First-principles data

Task: estimate the DFT-HSE06 result for Si on Ge's site next to a vacancy of Ge in rutile GeO2 in P42/mnm (charge -3, spin 1/2, about C1 symmetry, nucleus: Ge with 6 O at 1.88 to 1.93 Å, 3.16 Å from the atom with the most spin).
Answer: CQ(⁷³Ge) 17.3 MHz, electric field gradient asymmetry parameter 0.30, Voronoi spin population of the atom -0.001 electrons, atomic s spin population ρs (PAW sphere) -0.001 electrons and net p-electron spin within the atom's projector augmented-wave sphere -0.001 electrons